DFT results

According to r2SCAN+U, KMgFe(PO4)2 [P21/c] has an electrons per atom (filled shells, K 3p) of 6.0, a band centre from the valence band top (filled shells, K 3p) of -11.14 eV, an electrons per atom (filled shells, Fe 3d) of 5.6, a band centre from the valence band top (filled shells, Fe 3d) of -5.61 eV, an electrons per atom (filled shells, P 3p) of 1.0 and a band centre from the valence band top (filled shells, P 3p) of -5.01 eV. At the r²SCAN level, SrLaAg2 [P4/mmm] shows a resistivity times mean free path along worst axis of 18.9 ×10⁻¹⁶ Ω m². According to HSE, Pb$_{3}$Fe$_{2}$F$_{12}$ [P$\bar{1}$, No. 2] has a computed least direct gap of 4.43 eV and a computed band gap with spin-orbit coupling of 4.37 eV. According to r2SCAN+U, CaMo$_{3}$O(PO$_{4}$)$_{3}$ [P2$_{1}$/m, No. 11] has an elastic constant (C44) of 30.0 GPa, an elastic constant (C55) of 34.4 GPa, an elastic constant (C66) of 39.2 GPa, an elastic constant (C15) of -1.9 GPa, an elastic constant (C25) of 1.4 GPa and an elastic constant (C35) of 13.0 GPa. According to r2SCAN+rVV10, C$_{16}$H$_{14}$FeN$_{6}$S$_{4}$ [P$\bar{1}$, No. 2] has a mean spins with what they induce (Fe) of 4 μB. According to r²SCAN, HfZr$_{3}$Ni$_{2}$ [Fmm2, No. 42] has a mean Bader basin volume (Hf) of 19.1 Å³, a mean Bader basin volume (Zr) of 17.9 Å³ and a mean Bader basin volume (Ni) of 18.1 Å³. At the r²SCAN level, Ti$_{4}$C$_{2}$SbAs [P$\bar{6}$m2, No. 187] shows a reflectance (450 nm) of 39 %, a reflectance (550 nm) of 46 %, a reflectance (633 nm) of 54 % and a reflectance (650 nm) of 53 %. At the r²SCAN level, BaAg$_{2}$GaAl [Imm2, No. 44] shows a width of hyperbolic range of 0.00 eV and a mean interband ε2 from 800 to 2500 nm of 27.